Simulation summary

With optB88-vdW//rev-vdW-DF2, we obtain for C2H5 adsorbed on Ru(0001) precovered with 1.3 dmpd per nm² (1.59 nm² cell, dmpd: 2,4-dimethylpentadienyl) (remark: the same calculation in rev-vdW-DF2 missed its lab check on clean surfaces) a reaction energy of formation from gaseous CH4 and gaseous H2 of 0.98 eV.

Calculations on CH2OH on N(CH3)2-precovered Mo(321) (3.6 N(CH3)2/nm²) (1.11 nm² of surface per periodic cell) with optB88-vdW//rev-vdW-DF2 (remark: the same calculation in rev-vdW-DF2 missed its lab check on clean surfaces) yield an E_f [CH4(g)/H2O(g)/H2(g) reference] of 1.42 eV and a ΔΔE_ads vs. clean surface (positive = weaker binding) of 1.14 eV.

Calculations on interstitial H near the interface of nitrided SiO2 on Si(110) (0.5 Å into a-SiO2 from interface 1, 1 N neighbours at q = +1, 1 Si neighbours at q = -1, EF = E_VBM(Si), vs. H2 molecules) with DFT-HSE06 (remark: one site in one model; not checked against measurements) yield a defect formation energy in charge state +1 of -0.40 eV and a defect formation energy in charge state -1 of 2.21 eV.

Calculations on Mg_Hf near the a-HfO2/a-SiO2 interface (d = 0.2 Å from interface 2 (a-SiO2 side), 7-coordinated by O, EF = EV of a-HfO2, reservoirs hcp Mg and hcp Hf) with DFT-HSE06 (remark: one site in one model; includes a wider rearrangement of the stack; not converged with the cell's size; a hybrid's energy for a metal is a doubtful reference; not checked against measurements) yield a defect formation energy in charge state 0 of 5.92 eV.